Simulation summary

| Compound | Space group | experimental value | Method | Result |
|---|---|---|---|---|
| monoclinic VSF3 | P21/c, no. 14 | - | r²SCAN+U shifted to the HSE06 gap | refractive index n (λ → ∞) 2.00; ε_inf 4.02; index of refraction at 589 nm 2.92; birefringence in the long-wavelength limit 0.209; birefringence value (Δn) at λ = 589 nm 1.079; energy at which direct absorption first reaches 1 per micrometre 2.09 eV |
| orthorhombic Ba2BeSb2 | Ibam, no. 72 | - | r²SCAN+rVV10 shifted to the HSE06 gap | refractive index n (λ → ∞) 3.16; ε_inf 9.96; index of refraction at 589 nm 3.69; birefringence in the long-wavelength limit 0.281; birefringence value (Δn) at λ = 589 nm 0.098; energy at which direct absorption first reaches 1 per micrometre 1.06 eV |
| Sr4N2BrCl | R-3m | - | r²SCAN shifted to the HSE06 gap | refractive index n (λ → ∞) 2.07; ε_inf 4.30; index of refraction at 589 nm 2.18; birefringence in the long-wavelength limit 0.015; birefringence value (Δn) at λ = 589 nm 0.014; V_d 12 |
| monoclinic C7H5F2NO | P21, no. 4 | - | r²SCAN+rVV10 shifted to the HSE06 gap | refractive index n (λ → ∞) 1.73; ε_inf 2.99; index of refraction at 589 nm 1.77; birefringence in the long-wavelength limit 0.303; birefringence value (Δn) at λ = 589 nm 0.342; V_d 25 |
| alpha-CaH2 | - | - | r²SCAN shifted to the HSE06 gap | refractive index n (λ → ∞) 1.95; ε_inf 3.80; index of refraction at 589 nm 2.02; birefringence in the long-wavelength limit 0.039; birefringence value (Δn) at λ = 589 nm 0.051; V_d 20 |
| monoclinic Sr2(O2)Br3 | C2/m, no. 12 | - | r²SCAN+rVV10 shifted to the HSE06 gap | refractive index n (λ → ∞) 1.72; ε_inf 2.97; index of refraction at 589 nm 1.75; birefringence in the long-wavelength limit 0.064; birefringence value (Δn) at λ = 589 nm 0.073; V_d 34 |
| rhombohedral AgBiSe2 | R-3m, no. 166 | - | r²SCAN shifted to the HSE06 gap | refractive index n (λ → ∞) 4.26; ε_inf 18.1; index of refraction at 589 nm 6.05; birefringence in the long-wavelength limit 0.175; birefringence value (Δn) at λ = 589 nm 0.041; energy at which direct absorption first reaches 1 per micrometre 1.40 eV |
| orthorhombic K3WN3 | Cmcm, no. 63 | - | r²SCAN shifted to the HSE06 gap | refractive index n (λ → ∞) 2.11; ε_inf 4.47; index of refraction at 589 nm 2.28; birefringence in the long-wavelength limit 0.099; birefringence value (Δn) at λ = 589 nm 0.260; energy at which direct absorption first reaches 1 per micrometre 2.61 eV |
| tetragonal RbKH2Br4 | I422, no. 97 | - | r²SCAN+rVV10 shifted to the HSE06 gap | refractive index n (λ → ∞) 1.73; ε_inf 2.99; index of refraction at 589 nm 1.76; birefringence in the long-wavelength limit 0.168; birefringence value (Δn) at λ = 589 nm 0.184; V_d 33 |
| monoclinic KCdMnCl5 | C2/c, no. 15 | - | r²SCAN+U+rVV10 shifted to the HSE06 gap | refractive index n (λ → ∞) 1.71; ε_inf 2.94; index of refraction at 589 nm 1.74; birefringence in the long-wavelength limit 0.028; birefringence value (Δn) at λ = 589 nm 0.031; V_d 36 |
| Sr5PoSe4 | I4/m | - | r²SCAN shifted to the HSE06 gap + spin-orbit coupling | refractive index n (λ → ∞) 2.25; ε_inf 5.06; index of refraction at 589 nm 2.40; birefringence in the long-wavelength limit 0.000; birefringence value (Δn) at λ = 589 nm 0.001; energy at which direct absorption first reaches 1 per micrometre 2.72 eV |
| triclinic BaMnP2O7 | P-1, no. 2 | - | r²SCAN+U shifted to the HSE06 gap | refractive index n (λ → ∞) 1.68; ε_inf 2.82; index of refraction at 589 nm 1.69; birefringence in the long-wavelength limit 0.017; birefringence value (Δn) at λ = 589 nm 0.018; V_d 69 |
| monoclinic AgTaBr6 | C2/m, no. 12 | - | r²SCAN+rVV10 shifted to the HSE06 gap | refractive index n (λ → ∞) 2.27; ε_inf 5.16; index of refraction at 589 nm 2.53; birefringence in the long-wavelength limit 0.114; birefringence value (Δn) at λ = 589 nm 0.064; energy at which direct absorption first reaches 1 per micrometre 2.32 eV |
| tetragonal (NH4)2OsBr6 | I4/mmm, no. 139 | - | r²SCAN+rVV10 shifted to the HSE06 gap | refractive index n (λ → ∞) 2.12; ε_inf 4.48; index of refraction at 589 nm 2.38; birefringence in the long-wavelength limit 0.123; birefringence value (Δn) at λ = 589 nm 0.280; energy at which direct absorption first reaches 1 per micrometre 2.53 eV |
| rhombohedral Na8CeSi6O18 | R-3m, no. 166 | - | r²SCAN shifted to the HSE06 gap | refractive index n (λ → ∞) 1.59; ε_inf 2.53; index of refraction at 589 nm 1.61; birefringence in the long-wavelength limit 0.007; birefringence value (Δn) at λ = 589 nm 0.005; V_d 42 |
| triclinic C12H11FeNO5S | P-1, no. 2 | - | r²SCAN+rVV10 shifted to the HSE06 gap | refractive index n (λ → ∞) 1.85; ε_inf 3.42; index of refraction at 589 nm 1.91; birefringence in the long-wavelength limit 0.147; birefringence value (Δn) at λ = 589 nm 0.166; V_d 20 |
| CsK4ReO6 | C2/m | - | r²SCAN shifted to the HSE06 gap | refractive index n (λ → ∞) 1.93; ε_inf 3.73; index of refraction at 589 nm 2.01; birefringence in the long-wavelength limit 0.052; birefringence value (Δn) at λ = 589 nm 0.066; V_d 16 |
| Sr(NO3)2 | Pa-3 | refractive index = 1.59 (at 589 nm), electronic permittivity = 2.46 | r²SCAN shifted to the HSE06 gap | refractive index n (λ → ∞) 1.64; ε_inf 2.69; index of refraction at 589 nm 1.66; V_d 41; energy at which direct absorption first reaches 1 per micrometre 5.88 eV; theoretical absorption threshold measured from the band-gap energy 0.00 eV |
| Ra2MgB6O12 | R-3 | - | r²SCAN shifted to the HSE06 gap | refractive index n (λ → ∞) 1.67; ε_inf 2.80; index of refraction at 589 nm 1.69; birefringence in the long-wavelength limit 0.078; birefringence value (Δn) at λ = 589 nm 0.081; V_d 72 |
| rhombohedral Rb2CdGeBr6 | R-3, no. 148 | - | r²SCAN+rVV10 shifted to the HSE06 gap | refractive index n (λ → ∞) 2.09; ε_inf 4.36; index of refraction at 589 nm 2.25; birefringence in the long-wavelength limit 0.020; birefringence value (Δn) at λ = 589 nm 0.019; energy at which direct absorption first reaches 1 per micrometre 2.96 eV |
| orthorhombic La2MgZnSe5 | Cmc21, no. 36 | - | r²SCAN shifted to the HSE06 gap | refractive index n (λ → ∞) 2.72; ε_inf 7.42; index of refraction at 589 nm 3.02; birefringence in the long-wavelength limit 0.014; birefringence value (Δn) at λ = 589 nm 0.043; energy at which direct absorption first reaches 1 per micrometre 2.13 eV |
| cubic Fr2MgFe(CN)6 | Fm-3m, no. 225 | - | r²SCAN shifted to the HSE06 gap | refractive index n (λ → ∞) 1.77; ε_inf 3.12; index of refraction at 589 nm 1.79; V_d 39; energy at which direct absorption first reaches 1 per micrometre 6.04 eV; theoretical absorption threshold measured from the band-gap energy 0.32 eV |
| β-MnS | F-43m, no. 216 | MnS (Fm-3m): refractive index = 2.7 (at 589 nm, 298 K); MnS (α): electronic permittivity = 6.8 (polycrystal, polished pressed powder, infrared reflectivity dispersion analysis) | r²SCAN shifted to the HSE06 gap | refractive index n (λ → ∞) 2.31; ε_inf 5.34; index of refraction at 589 nm 2.43; V_d 14; energy at which direct absorption first reaches 1 per micrometre 3.68 eV; theoretical absorption threshold measured from the band-gap energy 0.32 eV |
| tetragonal La2BeGa2O7 | P-421m, no. 113 | - | r²SCAN shifted to the HSE06 gap | refractive index n (λ → ∞) 1.88; ε_inf 3.52; index of refraction at 589 nm 1.90; birefringence in the long-wavelength limit 0.018; birefringence value (Δn) at λ = 589 nm 0.018; V_d 44 |